We ran r2SCAN on HSE06 geometries on Mg on Zr's site next to Ta on Zr's site in monoclinic ZrO2 (space group P21/c) (charge -2, spin 1/2, about C1 symmetry, nucleus: Zr with 7 O at 1.98 to 2.37 Å, 3.87 Å from the atom with the most spin) (remark: hardly checked against measurements for such a metal; the isotropic part is numerically unsure by about 3 MHz; the isotropic part lacks core polarization; in a test radical the isotropic part was over 25% off the all-electron value) and found that its ⁹¹Zr isotropic hyperfine coupling constant is 5.84 MHz.